At the transition-state theory on r2SCAN+rVV10 level, the reaction MoF6 → MoF5* + F* at a full inhibitor layer of pyridine (bound by pyridine → C5H4N* + ½ H2; 4.7 per nm²), less one molecule per cell, on bare W(110) surface (1.48 nm² slab cell, gas phase at 10 Pa) (remark: not checked against measurements; from a constrained structure, not a true saddle; the inhibitors move aside, over an unknown barrier; the rate leaves out the wait in a deeper state, so may be far too fast; the top may be a constrained point on the way into the layer; with estimated vibrations) shows a log10 of the backward rate constant (s⁻¹) at 400 °C of 1.2 and a log10 γ (γ = reaction probability per collision) at 400 °C of 0.0.